First-principles data

Q: What does HSE06 hybrid DFT give for NpCeSr2N4 (space group P2/m)?
A: The calculated band gap is 0.93 eV.

Task: estimate the r2SCAN meta-GGA result for Sr3Ba2Si4 (space group P2_1/c).
Answer: calculated band gap 0.00 eV

Task: estimate the HSE06 hybrid DFT result for TaYCa2N4 (space group P2/m).
Answer: calculated band gap 0.82 eV

Q: What does HSE06 hybrid DFT give for Rb2SOF4 (space group Cmcm)?
A: The calculated band gap is 6.48 eV.

Q: What does HSE06 hybrid DFT give for NiTlCs2OF5 (space group I4mm)?
A: The calculated band gap is 2.94 eV.

Q: What does HSE06 hybrid DFT give for SbSCl9 (space group C2/m)?
A: The calculated band gap is 2.95 eV.

Q: What does r2SCAN meta-GGA give for BiSr2KF8 (space group I4/mmm)?
A: The calculated band gap is 6.07 eV.

Task: estimate the HSE06 hybrid DFT result for C21H13ClO (space group P-1).
Answer: calculated band gap 2.62 eV